Computed values

Crystal & Space group & System & Theory & Remark & Result \\
\hline
SnSi$_{2}$O$_{6}$ & No. 5 & under uniaxial strain of -1.5% in the [100] direction & PBE0@PBE & - & calculated bandgap 5.85 eV \\
Mg$_{2}$TiSiO$_{6}$ & No. 146 & - & RPBE & doubtful: it includes the strain energy of another functional's geometry & formation energy -2.56 eV per atom \\
2H-tungsten diselenide & No. 194 & under uniaxial strain of +3% in the [11$\bar{2}$0] direction & CHGNet 0.3.0+D3(BJ) (machine-learned potential) & - & min. optical phonon freq. at Γ (imag. as negative) 16.06 cm^-1 \\
NbTi$_{3}$O$_{8}$ & No. 25 & under +6.75% shear between [010] and [100] & DFT-PBEsol & - & nearest-neighbor distance averaged over all atoms 1.869 Å; d$_{min}$(O–first shell) 1.791 Å; maximum distance from O to its first-shell neighbors 2.033 Å \\
AuCoAs$_{2}$ & No. 164 & +3% isotropic strain within the (10$\bar{1}$0) plane & DFT-PBE & - & volume per atom 17.5 A^3/atom \\
aluminum nitride & - & (0001)-plane biaxial strain: +1.5%, cell clamped out of plane & PBE+D3(BJ) & - & E$_{strain}$ 7.233 meV per atom; average of the two in-plane principal stresses (tension taken as positive) 7.207 GPa \\
SnSi3 & R3m & +1.5% uniaxial strain along [11-20] & DFT-PBEsol & - & mean transverse strain ε$_{trans}$ -0.364 % \\
SrV2F8 & C2/m & - & DFT (r2SCAN) & - & highest spin magnetic moment among all atomic sites 1.890 Bohr magnetons \\
ordered Si$_{0.125}$Ge$_{0.875}$ & No. 215 & (111)-plane biaxial strain: +1.6%, cell clamped out of plane & DFT-PBEsol & - & min. optical phonon freq. at Γ (imag. as negative) 74.28 cm^-1 \\
K2AuTlI6 & P4/mmm & - & SevenNet-0 (machine-learned potential) & - & formation energy -0.82 eV per atom \\
ZnAl2P2I2 & C2 & +2% biaxial strain in the (001) plane & DFT-PBE & - & volume per atom 29.2 A^3/atom \\
MgZn4S5 & I-4m2 & - & DFT-PBE & - & volume per atom 20.7 A^3/atom \\
KCaWNbO6 & F-43m & at 5 GPa & DFT (r2SCAN) & - & a 7.876 Å; mass density 6.145 g/cm^3; nearest-neighbor distance averaged over all atoms 2.119 Å; d$_{min}$(W–first shell) 1.948 Å; maximum distance from W to its first-shell neighbors 1.948 Å; dilatation ΔV/V -2.284 % \\
ZrTiTa$_{2}$Ir$_{4}$Si$_{4}$ & No. 6 & -2% isotropic strain within the (001) plane & DFT-PBE & - & a 6.294 Å; b 3.791 Å; cell length c 7.457 Å; mass density 12.90 g/cm^3; nearest-neighbor distance averaged over all atoms 2.497 Å; d$_{min}$(Ti–first shell) 2.649 Å \\
PbSrHfZrO6 & F-43m & - & DFT-PBEsol & - & formation energy -2.98 eV per atom \\
InAl$_{2}$AsBi$_{2}$ & No. 8 & - & DFT (LDA) & - & volume per atom 29.4 A^3/atom \\